Relaxed structures from a DFT study of a Ga vacancy near the interface of SiO2 on the polar faces of GaN

They can include metastable forms and reference structures, such as a clean host or a free molecule. Learned potentials proposed many of the starting structures, and made any amorphous part.

A periodic cell (Ga78H6N75O73Si33, charge +3), relaxed in r2SCAN:
265
Lattice="11.4786 0 0 -0.4415 11.4701 0 0.483 -0.349 25.1699" pbc="T T T"
N 2.285 8.853 0.426
N 8.452 7.196 0.5
N 4.585 11.121 0.593
N 9.371 4.182 0.701
N 6.24 4.88 0.737
N 3.205 5.737 0.702
N 0.1 6.482 0.695
N 5.4 8.011 0.679
N 1.869 0.468 0.839
N 0.996 3.473 0.842
N 10.689 9.562 0.818
N 7.717 10.358 0.839
N 10.304 1.19 0.899
N 7.187 1.934 0.891
N 4.097 2.739 0.957
Ga 4.054 9.356 1.149
Ga 8.004 5.43 1.233
Ga 1.859 7.062 1.21
Ga 10.241 7.734 1.219
Ga 6.754 0.119 1.333
Ga 3.7 0.898 1.286
Ga 11.11 4.744 1.333
Ga 4.982 6.192 1.322
Ga 7.202 8.55 1.267
Ga 1.005 10.101 1.271
Ga 8.969 2.431 1.415
Ga 2.745 4.004 1.412
Ga 0.548 1.71 1.48
Ga 5.868 3.188 1.504
Ga 9.446 10.896 1.474
N 1.873 7.042 3.23
N 10.239 7.78 3.238
N 4.065 9.332 3.222
N 6.746 0.133 3.329
N 3.65 0.916 3.31
N 11.135 4.726 3.314
N 8.049 5.494 3.251
N 4.968 6.243 3.291
N 7.192 8.541 3.251
N 0.986 10.088 3.262
N 0.565 1.686 3.417
N 8.939 2.437 3.387
N 5.854 3.192 3.437
N 2.749 3.987 3.365
N 9.398 10.85 3.418
Ga 5.414 8.041 3.766
Ga 2.286 8.816 3.833
Ga 1.89 0.39 3.936
Ga 9.368 4.237 3.939
Ga 6.313 4.991 3.936
Ga 3.19 5.776 3.9
Ga 0.095 6.52 3.877
Ga 8.502 7.254 3.893
Ga 10.716 9.544 3.925
Ga 7.62 10.324 3.924
Ga 4.53 11.131 3.858
Ga 10.276 1.174 4.009
Ga 7.183 1.911 3.991
Ga 4.066 2.695 3.98
Ga 0.984 3.478 3.981
N 5.41 8.053 5.799
N 1.878 0.388 5.915
N 0.996 3.467 5.93
N 9.365 4.238 5.905
N 6.297 5.013 5.929
N 3.214 5.786 5.897
N 0.106 6.527 5.879
N 8.483 7.269 5.899
N 2.293 8.834 5.868
N 10.721 9.557 5.901
N 7.598 10.315 5.935
N 4.524 11.123 5.91
N 10.271 1.152 5.977
N 7.155 1.919 5.95
N 4.066 2.708 5.955
Ga 4.074 9.329 6.104
Ga 4.978 6.29 6.402
Ga 7.158 8.531 6.43
Ga 6.736 0.14 6.548
Ga 3.615 0.919 6.541
Ga 8.932 2.448 6.524
Ga 11.139 4.726 6.514
Ga 1.872 7.044 6.477
Ga 10.25 7.794 6.529
Ga 9.387 10.815 6.538
Ga 0.577 1.68 6.564
Ga 5.843 3.223 6.55
Ga 2.74 4.006 6.551
Ga 8.062 5.491 6.585
Ga 0.973 10.108 6.559
N 1.932 7.084 8.417
N 6.72 0.128 8.517
N 3.605 0.936 8.507
N 0.596 1.676 8.533
N 8.922 2.432 8.458
N 5.84 3.286 8.511
N 2.755 4.11 8.502
N 11.158 4.705 8.465
N 8.085 5.451 8.547
N 10.201 7.795 8.496
N 9.325 10.758 8.499
N 5.243 6.605 8.591
N 6.885 8.298 8.577
N 0.961 10.124 8.555
N 5.589 7.895 8.728
Ga 10.247 1.144 9.029
Ga 0.104 6.495 9.008
Ga 4.043 2.816 9.095
Ga 9.414 4.179 9.148
Ga 7.187 2 9.154
Ga 0.991 3.475 9.213
Ga 3.233 5.884 9.224
Ga 8.488 7.19 9.247
Ga 10.649 9.542 9.244
Ga 7.563 10.31 9.224
Ga 5.026 0.027 9.301
Ga 1.878 0.426 9.288
Ga 6.36 5.008 9.297
Ga 1.988 8.735 9.29
N 10.227 1.167 10.898
N 0.249 6.543 10.864
N 3.991 2.761 10.966
N 7.122 1.951 11.089
N 9.376 4.202 11.076
N 3.274 5.798 11.111
N 2.398 8.83 11.095
N 7.72 10.333 11.127
N 4.529 11.161 11.145
N 0.912 3.439 11.224
N 8.507 7.27 11.184
N 1.93 0.426 11.321
N 6.228 4.964 11.266
N 10.792 9.488 11.263
Ga 4.196 9.301 11.506
Ga 11.12 4.855 11.636
N 5.497 8.054 11.551
Ga 8.932 2.418 11.691
Ga 10.352 7.591 11.717
Ga 9.524 10.901 11.72
Ga 6.828 0.159 11.768
Ga 0.411 1.578 11.754
Ga 5.723 3.128 11.768
Ga 2.733 4.022 11.813
Ga 8.034 5.447 11.803
Ga 1.919 6.999 11.821
Ga 3.737 1.08 11.854
Ga 7.255 8.598 11.994
Ga 1.087 10.069 11.978
Ga 4.949 6.298 12.071
O 10.628 6.08 13.049
O 10.964 0.339 13.192
O 4.887 2.022 13.216
H 2.762 4.01 13.335
H 1.698 6.943 13.321
O 8.931 1.975 13.434
O 6.229 11.247 13.474
O 8.206 5.305 13.573
O 7.598 8.968 13.741
O 1.502 9.734 13.674
O 4.806 6.205 13.878
Si 9.835 0.948 14.293
Si 9.624 5.59 14.273
Si 7.13 10.344 14.474
Si 4.982 2.423 14.845
O 8.518 11.162 14.809
O 6.103 3.611 14.857
O 10.195 4.245 14.923
O 3.213 8.052 14.863
Si 2.43 9.466 14.967
O 3.577 10.626 14.958
Si 3.942 6.637 15.18
O 3.53 2.93 15.317
O 9.654 6.831 15.296
O 2.786 5.495 15.39
O 10.617 1.702 15.47
O 5.455 1.181 15.741
O 1.009 3.495 15.7
O 6.122 10.218 15.742
Si 10.922 3.224 15.954
Si 2.511 4.013 15.979
O 7.398 5.84 16.019
Si 4.754 11.064 16.001
Si 6.803 4.314 16.161
O 1.567 9.528 16.309
Si 8.538 6.944 16.46
O 4.791 6.794 16.579
O 7.93 3.296 16.7
O 8.207 8.521 16.664
O 10.526 9.856 16.852
O 5.63 4.441 17.275
O 10.364 3.377 17.475
Si 0.515 9.573 17.517
Si 9.051 9.642 17.502
O 4.226 10.809 17.5
O 2.667 4.051 17.559
O 8.139 10.965 17.685
Si 5.285 5.919 17.881
O 9.134 6.46 17.879
Si 8.835 3.2 18.057
O 0.539 8.148 18.303
O 0.929 10.777 18.535
O 6.622 6.412 18.695
O 8.6 1.81 18.822
Si 2.762 4.845 18.949
O 4.085 5.789 18.944
Si 4.893 -0.175 19.034
Si 8.03 0.309 18.994
O 9.404 9.181 19.021
O 6.438 0.27 19.133
O 8.367 4.35 19.104
Si 8.154 5.958 19.076
O 1.472 5.787 19.196
O 4.01 1.161 19.312
Si 1.01 7.285 19.593
O 2.9 3.657 20.011
O 4.048 10.041 20.009
Si 1.204 -0.149 20.062
O 2.287 8.033 20.247
O 1.643 1.392 20.285
Si 3.119 2.093 20.305
O 8.159 11.068 20.344
Si 9.444 10.095 20.367
O 8.616 6.611 20.472
O 10.709 11.088 20.5
O 11.257 7.128 20.66
Si 2.884 9.373 20.925
O 1.698 10.462 21.062
Si 9.792 7.362 21.29
O 9.485 8.943 21.493
O 3.926 2.189 21.707
O 5.361 0.046 22.297
O 3.252 8.943 22.469
Si 4.829 1.468 22.801
O 9.691 6.745 22.826
O 5.734 8.951 23.402
O 4.916 4.454 23.503
O 11.07 4.547 23.542
O 1.108 7.64 23.5
O 6.04 2.221 23.596
O 9.737 2.204 23.637
O 8.365 4.425 23.641
O 2.313 5.031 23.551
O 6.972 6.545 23.643
O 1.118 1.203 23.728
Si 2.27 8.702 23.742
Ga 5.611 10.694 23.721
O 7.792 -0.251 23.813
O 4.272 6.9 23.79
O 8.311 8.616 23.844
O 9.922 10.634 23.829
Ga 6.604 3.99 23.93
Ga 0.741 5.889 23.874
Si 8.533 7.026 23.913
O 1.601 10.188 23.882
O 3.716 0.983 23.965
Si 9.784 3.75 24.033
Ga 10.852 0.884 24.068
Si 3.766 5.372 24.058
Si 5.734 7.543 24.058
Si 2.299 0.271 24.235
Si 8.45 10.156 24.224
H 7.642 1.565 25.032
H 1.488 3.07 24.986
H 11.109 9.339 24.97
H 4.676 2.431 25.11

A periodic cell (Ga78H6N75O73Si33, charge +3), relaxed in r2SCAN:
265
Lattice="11.4786 0 0 -0.4415 11.4701 0 0.483 -0.349 25.1699" pbc="T T T"
N 2.282 8.86 0.419
N 8.451 7.206 0.498
N 4.586 11.127 0.583
N 9.371 4.187 0.698
N 3.202 5.745 0.718
N 0.095 6.489 0.699
N 5.399 8.014 0.683
N 1.871 0.468 0.842
N 0.988 3.475 0.838
N 6.236 4.889 0.751
N 10.694 9.568 0.824
N 7.716 10.366 0.837
N 10.302 1.197 0.898
N 7.189 1.935 0.886
N 4.091 2.733 0.948
Ga 4.049 9.367 1.147
Ga 8.007 5.439 1.221
Ga 1.851 7.079 1.213
Ga 10.237 7.742 1.224
Ga 6.748 0.121 1.339
Ga 3.702 0.891 1.298
Ga 11.108 4.751 1.336
Ga 4.979 6.204 1.334
Ga 7.2 8.56 1.265
Ga 1.011 10.101 1.289
Ga 8.969 2.438 1.414
Ga 2.739 3.996 1.397
Ga 0.548 1.709 1.48
Ga 5.862 3.182 1.487
Ga 9.447 10.902 1.472
N 8.056 5.508 3.243
N 1.859 7.066 3.232
N 10.229 7.79 3.244
N 7.189 8.556 3.249
N 4.056 9.348 3.185
N 6.738 0.136 3.331
N 3.656 0.906 3.316
N 11.131 4.736 3.318
N 4.958 6.259 3.336
N 1 10.082 3.276
N 0.564 1.684 3.416
N 8.937 2.45 3.387
N 5.846 3.185 3.421
N 2.738 3.97 3.351
N 9.407 10.858 3.414
Ga 5.398 8.1 3.758
Ga 1.894 0.387 3.943
Ga 9.365 4.248 3.944
Ga 6.33 4.971 3.884
Ga 3.139 5.765 3.85
Ga 0.086 6.535 3.883
Ga 8.491 7.271 3.895
Ga 2.32 8.83 3.884
Ga 10.726 9.553 3.931
Ga 7.627 10.342 3.919
Ga 4.527 11.11 3.904
Ga 10.273 1.182 4.008
Ga 7.181 1.911 3.985
Ga 4.06 2.683 3.976
Ga 0.971 3.475 3.978
N 5.406 8.082 5.788
N 1.883 0.381 5.918
N 7.156 1.945 5.939
N 0.973 3.466 5.927
N 9.342 4.269 5.919
N 6.291 5 5.904
N 3.169 5.754 5.866
N 0.093 6.54 5.887
N 8.462 7.291 5.912
N 2.342 8.827 5.897
N 10.735 9.564 5.906
N 7.615 10.345 5.919
N 4.54 11.107 5.913
N 10.264 1.172 5.973
N 4.059 2.698 5.954
Ga 4.948 6.281 6.047
Ga 7.147 8.575 6.412
Ga 4.106 9.329 6.415
Ga 6.746 0.166 6.549
Ga 8.926 2.468 6.53
Ga 5.83 3.22 6.543
Ga 2.723 3.973 6.54
Ga 11.127 4.739 6.518
Ga 1.868 7.044 6.481
Ga 10.236 7.812 6.535
Ga 9.406 10.83 6.538
Ga 3.63 0.895 6.553
Ga 0.576 1.669 6.556
Ga 8.027 5.52 6.581
Ga 1.002 10.089 6.575
N 1.924 7.035 8.422
N 6.779 0.222 8.506
N 3.661 0.858 8.514
N 0.601 1.636 8.522
N 8.919 2.485 8.467
N 5.807 3.271 8.509
N 2.698 3.977 8.496
N 11.131 4.729 8.472
N 10.138 7.819 8.502
N 9.403 10.785 8.495
N 7.952 5.543 8.564
N 6.79 8.646 8.577
N 4.5 9.211 8.551
N 1.069 10.044 8.56
N 5.492 8.298 8.732
Ga 10.253 1.165 9.027
Ga 0.062 6.548 9.009
Ga 4.034 2.7 9.109
Ga 9.387 4.232 9.147
Ga 7.184 1.977 9.162
Ga 0.918 3.413 9.216
Ga 2.384 8.739 9.185
Ga 10.741 9.541 9.237
Ga 7.63 10.433 9.205
Ga 4.622 11.173 9.172
Ga 1.914 0.372 9.258
Ga 2.888 5.668 9.317
Ga 8.378 7.299 9.265
Ga 6.443 4.786 9.443
N 10.222 1.181 10.896
N 0.24 6.541 10.861
N 3.988 2.747 10.983
N 7.123 1.968 11.1
N 9.354 4.229 11.071
N 3.254 5.757 11.126
N 2.429 8.802 11.084
N 7.732 10.354 11.117
N 4.549 11.128 11.114
N 0.892 3.427 11.227
N 8.487 7.292 11.193
N 1.931 0.406 11.293
N 6.225 4.939 11.323
N 10.8 9.491 11.258
Ga 11.111 4.861 11.635
N 5.497 8.048 11.571
Ga 4.192 9.305 11.594
Ga 6.81 0.158 11.741
Ga 8.931 2.428 11.69
Ga 10.346 7.606 11.705
Ga 9.533 10.905 11.714
Ga 3.754 1.023 11.784
Ga 0.416 1.551 11.758
Ga 5.708 3.086 11.833
Ga 8.043 5.477 11.837
Ga 1.907 7.03 11.816
Ga 2.716 3.966 11.85
Ga 1.118 10.035 11.928
Ga 7.248 8.626 11.998
Ga 4.94 6.304 12.076
O 10.615 6.09 13.044
O 10.971 0.357 13.19
O 4.888 2.014 13.236
H 1.704 6.892 13.315
O 8.963 2.027 13.442
H 2.72 3.981 13.368
O 6.244 11.277 13.464
O 8.209 5.308 13.6
O 1.535 9.741 13.642
O 7.61 8.999 13.738
O 4.784 6.171 13.875
Si 9.847 0.977 14.292
Si 9.634 5.602 14.287
Si 7.14 10.377 14.467
O 3.228 8.057 14.841
O 8.525 11.195 14.807
Si 4.988 2.426 14.858
O 6.113 3.613 14.865
O 10.217 4.267 14.941
Si 2.438 9.469 14.949
O 3.588 10.627 14.963
Si 3.935 6.636 15.18
O 3.541 2.949 15.328
O 9.659 6.848 15.302
O 2.771 5.508 15.406
O 10.626 1.715 15.48
O 1.019 3.494 15.722
O 6.135 10.238 15.736
O 5.454 1.189 15.761
Si 10.931 3.234 15.97
Si 2.517 4.021 15.994
O 7.401 5.853 16.025
Si 4.761 11.069 16.008
Si 6.81 4.324 16.166
O 1.565 9.518 16.288
Si 8.542 6.957 16.465
O 4.792 6.798 16.574
O 7.94 3.31 16.707
O 8.209 8.533 16.668
O 10.532 9.863 16.854
O 5.636 4.451 17.279
O 10.371 3.388 17.489
Si 0.525 9.573 17.507
Si 9.057 9.652 17.504
O 4.238 10.803 17.506
O 2.683 4.059 17.571
O 8.15 10.978 17.689
Si 5.29 5.931 17.881
O 9.14 6.469 17.883
Si 8.84 3.212 18.067
O 0.547 8.151 18.299
O 0.951 10.777 18.523
O 6.627 6.428 18.693
O 8.604 1.822 18.831
O 4.093 5.805 18.948
Si 4.903 -0.173 19.039
Si 8.039 0.319 18.998
Si 2.774 4.857 18.959
O 9.407 9.185 19.022
O 6.448 0.275 19.138
O 8.368 4.363 19.113
Si 8.156 5.972 19.078
O 1.481 5.795 19.204
O 4.022 1.165 19.311
Si 1.015 7.293 19.594
Si 1.217 -0.141 20.047
O 2.917 3.668 20.019
O 4.059 10.044 20.015
O 1.65 1.403 20.265
Si 3.128 2.1 20.3
O 2.288 8.044 20.25
O 8.171 11.078 20.348
Si 9.455 10.103 20.365
O 8.616 6.627 20.474
O 10.721 11.096 20.481
O 11.26 7.133 20.658
Si 2.889 9.383 20.929
O 1.708 10.479 21.057
Si 9.797 7.372 21.291
O 9.501 8.955 21.495
O 3.926 2.189 21.707
O 5.37 0.049 22.294
O 3.249 8.952 22.475
Si 4.83 1.466 22.799
O 9.691 6.752 22.826
O 5.733 8.955 23.409
O 4.908 4.454 23.52
O 11.065 4.556 23.538
O 1.104 7.645 23.497
O 6.039 2.224 23.595
O 9.739 2.209 23.633
O 8.359 4.426 23.649
O 2.309 5.036 23.569
O 6.973 6.551 23.644
O 1.121 1.213 23.736
Si 2.261 8.711 23.744
Ga 5.612 10.7 23.724
O 7.795 -0.243 23.806
O 4.272 6.902 23.794
O 8.309 8.626 23.839
O 9.926 10.64 23.832
Ga 6.599 3.993 23.931
Ga 0.735 5.897 23.877
Si 8.533 7.038 23.91
O 1.587 10.194 23.878
O 3.717 0.977 23.959
Si 9.784 3.754 24.032
Ga 10.854 0.89 24.069
Si 3.762 5.379 24.071
Si 5.734 7.546 24.062
Si 2.299 0.272 24.238
Si 8.451 10.165 24.222
H 7.65 1.556 25.027
H 1.472 3.069 24.983
H 11.121 9.344 24.976
H 4.665 2.415 25.102

A periodic cell (Ga78H6N75O73Si33, charge +3), relaxed in r2SCAN:
265
Lattice="11.4786 0 0 -0.4415 11.4701 0 0.483 -0.349 25.1699" pbc="T T T"
N 2.269 8.855 0.405
N 8.438 7.2 0.498
N 4.57 11.122 0.567
N 9.363 4.178 0.687
N 6.223 4.883 0.743
N 3.192 5.739 0.706
N 0.086 6.481 0.683
N 5.387 8.009 0.678
N 1.858 0.464 0.827
N 0.978 3.47 0.826
N 10.685 9.562 0.804
N 7.702 10.357 0.839
N 10.293 1.195 0.886
N 7.178 1.933 0.875
N 4.082 2.728 0.938
Ga 4.032 9.364 1.138
Ga 7.996 5.425 1.205
Ga 1.841 7.074 1.202
Ga 10.234 7.737 1.203
Ga 6.729 0.121 1.322
Ga 3.688 0.886 1.292
Ga 11.099 4.744 1.325
Ga 4.967 6.197 1.326
Ga 7.184 8.553 1.264
Ga 1.001 10.098 1.278
Ga 8.957 2.43 1.407
Ga 2.729 3.991 1.385
Ga 0.539 1.705 1.469
Ga 5.85 3.176 1.482
Ga 9.443 10.898 1.451
N 8.046 5.487 3.229
N 1.85 7.062 3.213
N 10.229 7.785 3.222
N 4.032 9.35 3.161
N 6.716 0.137 3.31
N 3.642 0.904 3.301
N 2.727 3.966 3.338
N 11.12 4.728 3.308
N 4.947 6.253 3.331
N 7.17 8.546 3.273
N 0.984 10.081 3.258
N 0.554 1.681 3.406
N 8.923 2.439 3.381
N 5.835 3.182 3.416
N 9.403 10.856 3.395
Ga 3.122 5.76 3.84
Ga 8.503 7.243 3.847
Ga 5.348 8.102 3.75
Ga 1.884 0.381 3.935
Ga 9.359 4.232 3.939
Ga 6.319 4.966 3.879
Ga 0.084 6.527 3.87
Ga 2.303 8.83 3.888
Ga 10.719 9.549 3.917
Ga 7.619 10.367 3.87
Ga 4.505 11.103 3.911
Ga 10.267 1.177 3.997
Ga 7.164 1.903 3.982
Ga 4.047 2.677 3.968
Ga 0.964 3.47 3.969
N 5.359 8.091 5.803
N 1.87 0.379 5.907
N 7.142 1.927 5.942
N 4.049 2.703 5.943
N 0.967 3.463 5.918
N 9.335 4.249 5.918
N 6.285 5 5.908
N 3.154 5.754 5.852
N 0.086 6.525 5.873
N 8.479 7.261 5.884
N 2.31 8.827 5.859
N 10.713 9.556 5.891
N 7.608 10.352 5.897
N 4.517 11.106 5.883
N 10.256 1.162 5.964
Ga 4.932 6.281 6.024
Ga 7.149 8.56 6.118
Ga 6.704 0.139 6.537
Ga 3.622 0.894 6.547
Ga 0.572 1.666 6.544
Ga 8.913 2.446 6.523
Ga 5.818 3.212 6.535
Ga 2.715 3.977 6.534
Ga 11.122 4.73 6.512
Ga 1.861 7.058 6.47
Ga 10.246 7.802 6.516
Ga 9.399 10.822 6.525
Ga 8.026 5.502 6.575
Ga 4.047 9.351 6.565
Ga 0.987 10.083 6.568
N 1.913 7.047 8.412
N 6.735 0.134 8.508
N 3.629 0.923 8.505
N 0.592 1.654 8.511
N 8.896 2.437 8.466
N 5.814 3.259 8.508
N 2.7 4.005 8.492
N 11.127 4.715 8.472
N 10.203 7.803 8.492
N 4.05 9.382 8.468
N 9.405 10.784 8.488
N 7.99 5.508 8.571
N 0.978 10.076 8.553
N 6.859 8.46 8.723
Ga 10.274 1.168 9.027
Ga 0.123 6.526 9.01
N 5.852 7.982 8.966
Ga 4.021 2.716 9.109
Ga 9.404 4.165 9.148
Ga 2.364 8.811 9.144
Ga 4.504 11.101 9.139
Ga 1.9 0.379 9.236
Ga 7.145 1.929 9.153
Ga 0.933 3.419 9.211
Ga 2.891 5.7 9.306
Ga 10.738 9.543 9.258
Ga 7.705 10.582 9.28
Ga 8.665 7.109 9.367
Ga 6.475 4.75 9.46
N 10.224 1.155 10.899
N 0.236 6.517 10.871
N 3.988 2.747 10.986
N 7.119 1.943 11.093
N 9.358 4.199 11.076
N 3.266 5.757 11.116
N 2.392 8.784 11.077
N 7.735 10.348 11.143
N 4.532 11.126 11.108
N 0.899 3.415 11.224
N 8.529 7.257 11.245
N 1.924 0.396 11.286
N 6.238 4.923 11.335
N 10.796 9.473 11.284
N 5.51 8.034 11.541
Ga 4.179 9.279 11.485
Ga 11.118 4.84 11.641
Ga 6.764 0.142 11.749
Ga 8.925 2.394 11.693
Ga 3.745 1.01 11.767
Ga 0.423 1.543 11.754
Ga 5.705 3.068 11.836
Ga 2.722 3.968 11.847
Ga 1.915 7.03 11.813
Ga 10.392 7.594 11.776
Ga 9.55 10.89 11.759
Ga 8.051 5.432 11.873
Ga 1.133 10.022 11.936
Ga 7.25 8.608 12.005
Ga 4.94 6.297 12.072
O 10.636 6.062 13.07
O 10.972 0.355 13.206
O 4.899 2.011 13.239
H 1.709 6.852 13.31
H 2.72 4.001 13.365
O 8.966 2.023 13.452
O 6.255 11.276 13.473
O 8.228 5.274 13.63
O 7.616 8.99 13.737
O 1.499 9.734 13.664
O 4.789 6.181 13.872
Si 9.845 0.971 14.308
Si 9.652 5.584 14.315
Si 7.14 10.367 14.472
O 3.215 8.047 14.848
O 8.528 11.181 14.814
Si 4.998 2.418 14.861
O 6.122 3.606 14.877
O 10.233 4.258 14.979
Si 2.427 9.463 14.954
O 3.58 10.618 14.965
Si 3.931 6.631 15.178
O 3.55 2.94 15.329
O 9.663 6.844 15.311
O 2.773 5.494 15.397
O 10.62 1.702 15.502
O 1.03 3.465 15.742
O 6.13 10.22 15.735
O 5.46 1.176 15.76
Si 10.942 3.215 16
Si 2.526 4.009 15.996
O 7.403 5.85 16.033
Si 4.757 11.056 16.005
Si 6.816 4.319 16.177
O 1.566 9.513 16.301
Si 8.542 6.955 16.474
O 4.788 6.787 16.573
O 7.951 3.311 16.719
O 8.208 8.531 16.672
O 10.527 9.864 16.856
O 5.643 4.445 17.29
O 10.38 3.37 17.517
Si 0.518 9.572 17.512
Si 9.053 9.652 17.509
O 4.238 10.796 17.505
O 2.699 4.06 17.572
O 8.142 10.976 17.696
Si 5.29 5.927 17.884
O 9.141 6.466 17.891
Si 8.843 3.207 18.084
O 0.533 8.15 18.304
O 0.94 10.777 18.528
O 6.627 6.427 18.695
O 8.597 1.817 18.846
Si 4.895 -0.174 19.037
Si 8.031 0.314 19.008
Si 2.776 4.858 18.96
O 4.095 5.806 18.955
O 9.404 9.186 19.026
O 6.439 0.274 19.144
O 8.37 4.362 19.125
Si 8.155 5.97 19.085
O 1.48 5.795 19.196
O 4.011 1.163 19.302
Si 1.009 7.29 19.593
O 2.908 3.668 20.02
O 4.049 10.044 20.013
Si 1.208 -0.14 20.051
O 2.279 8.044 20.25
O 1.643 1.404 20.266
Si 3.122 2.099 20.295
Si 9.451 10.101 20.371
O 8.161 11.069 20.355
O 8.609 6.628 20.481
O 10.713 11.1 20.487
O 11.255 7.121 20.66
Si 2.881 9.382 20.928
O 1.701 10.479 21.059
Si 9.796 7.368 21.295
O 9.505 8.952 21.499
O 3.927 2.188 21.697
O 5.364 0.045 22.284
O 3.243 8.95 22.472
Si 4.824 1.462 22.79
O 9.687 6.748 22.83
O 5.73 8.948 23.398
O 4.901 4.45 23.505
O 11.058 4.546 23.526
O 1.095 7.638 23.483
O 6.032 2.219 23.589
O 9.725 2.203 23.617
O 8.351 4.424 23.645
O 2.302 5.03 23.555
O 6.964 6.543 23.64
O 1.108 1.207 23.72
Si 2.25 8.706 23.737
Ga 5.595 10.692 23.717
O 7.778 -0.25 23.809
O 4.265 6.897 23.786
O 8.3 8.618 23.838
O 9.909 10.636 23.83
O 3.705 0.973 23.945
Ga 6.589 3.988 23.922
Ga 0.728 5.889 23.863
Si 8.523 7.03 23.909
O 1.573 10.189 23.866
Si 9.775 3.746 24.02
Ga 10.842 0.887 24.056
Si 3.755 5.373 24.059
Si 5.725 7.541 24.055
Si 2.287 0.268 24.224
Si 8.436 10.158 24.22
H 7.638 1.56 25.017
H 1.461 3.063 24.97
H 11.115 9.339 24.956
H 4.659 2.408 25.091
